Computed values

ωB97X-D3(BJ) gives gaseous CHFBrI (name: bromofluoroiodomethane) a Hirshfeld partial charge on carbon of 0.01 e, a Hirshfeld partial charge on hydrogen of 0.07 e, a Hirshfeld partial charge on fluorine of -0.08 e, a Hirshfeld partial charge on bromine of -0.02 e and a Hirshfeld partial charge on iodine of 0.02 e. ωB97X-D3(BJ) gives gaseous CHF2Br⁺ (doublet, cation of: bromodifluoromethane) a Hirshfeld partial charge on carbon of 0.30 e, a Hirshfeld partial charge on hydrogen of 0.14 e, a Hirshfeld (stockholder) charge of each F atom of 0.05 e, a Hirshfeld partial charge on bromine of 0.46 e, a Hirshfeld spin population ρ_spin(C) of 0.00 and a Hirshfeld spin population ρ_spin(H) of 0.00. ωB97X-D3(BJ) predicts that gaseous CClBr3⁺ (doublet, rearranged, cation of: tribromochloromethane) (remark: the ion is at best metastable) has a Hirshfeld partial charge on carbon of 0.01 e, a Hirshfeld partial charge on chlorine of 0.13 e, a lowest Br Hirshfeld atomic charge of 0.16 e, a highest q_Hirshfeld among the Br atoms of 0.35 e, a Hirshfeld spin population ρ_spin(C) of 0.02 and a Hirshfeld spin population ρ_spin(Cl) of 0.00. ωB97X-D3(BJ) gives gaseous CH2 (name: methylene) a Hirshfeld partial charge on carbon of -0.12 e, a Hirshfeld (stockholder) charge of each H atom of 0.06 e, a Hirshfeld spin population ρ_spin(C) of 1.76 and an unpaired spin population on each hydrogen from Hirshfeld analysis of 0.12. ωB97X-D3(BJ) gives gaseous CH3I⁺ (doublet, cation of: iodomethane) a Hirshfeld partial charge on carbon of -0.04 e, a Hirshfeld (stockholder) charge of each H atom of 0.10 e, a Hirshfeld partial charge on iodine of 0.73 e, a Hirshfeld spin population ρ_spin(C) of 0.03, an unpaired spin population on each hydrogen from Hirshfeld analysis of 0.00 and a Hirshfeld spin population ρ_spin(I) of 0.94. ωB97X-D3(BJ) predicts that gaseous HCO⁻ (singlet, anion of: formyl radical) has a Hirshfeld partial charge on carbon of -0.44 e, a Hirshfeld partial charge on oxygen of -0.42 e and a Hirshfeld partial charge on hydrogen of -0.14 e. ωB97X-D3(BJ) predicts that gaseous CH2Br2⁻ (doublet, in loosely held pieces, anion of: dibromomethane) has a Hirshfeld partial charge on carbon of -0.14 e, a Hirshfeld (stockholder) charge of each H atom of 0.04 e, a lowest Br Hirshfeld atomic charge of -0.86 e, a highest q_Hirshfeld among the Br atoms of -0.08 e, a Hirshfeld spin population ρ_spin(C) of 0.75 and an unpaired spin population on each hydrogen from Hirshfeld analysis of 0.04. ωB97X-D3(BJ) predicts that gaseous CF3Br⁻ (doublet, anion of: bromotrifluoromethane) has a Hirshfeld partial charge on carbon of 0.08 e, a Hirshfeld (stockholder) charge of each F atom of -0.14 e, a Hirshfeld partial charge on bromine of -0.66 e, a Hirshfeld spin population ρ_spin(C) of 0.51, an unpaired spin population on each fluorine from Hirshfeld analysis of 0.06 and a Hirshfeld spin population ρ_spin(Br) of 0.30. ωB97X-D3(BJ) predicts that gaseous CH2F⁺ (singlet, cation of: fluoromethyl radical) has a Hirshfeld partial charge on carbon of 0.47 e, a Hirshfeld (stockholder) charge of each H atom of 0.18 e and a Hirshfeld partial charge on fluorine of 0.17 e. ωB97X-D3(BJ) predicts that gaseous CBrI2 (name: bromodiiodomethyl radical) has a Hirshfeld partial charge on carbon of -0.15 e, a Hirshfeld partial charge on bromine of 0.03 e, a Hirshfeld (stockholder) charge of each I atom of 0.06 e, a Hirshfeld spin population ρ_spin(C) of 0.62, a Hirshfeld spin population ρ_spin(Br) of 0.13 and an unpaired spin population on each iodine from Hirshfeld analysis of 0.12. ωB97X-D3(BJ) predicts that gaseous CHClI (name: chloroiodomethyl radical) has a Hirshfeld partial charge on carbon of -0.11 e, a Hirshfeld partial charge on hydrogen of 0.07 e, a Hirshfeld partial charge on chlorine of 0.00 e, a Hirshfeld partial charge on iodine of 0.05 e, a Hirshfeld spin population ρ_spin(C) of 0.65 and a Hirshfeld spin population ρ_spin(H) of 0.04. ωB97X-D3(BJ) gives gaseous CHF3⁺ (doublet, cation of: trifluoromethane) a Hirshfeld partial charge on carbon of 0.40 e, a Hirshfeld partial charge on hydrogen of 0.30 e, a Hirshfeld (stockholder) charge of each F atom of 0.10 e, a Hirshfeld spin population ρ_spin(C) of 0.18, a Hirshfeld spin population ρ_spin(H) of 0.42 and an unpaired spin population on each fluorine from Hirshfeld analysis of 0.14.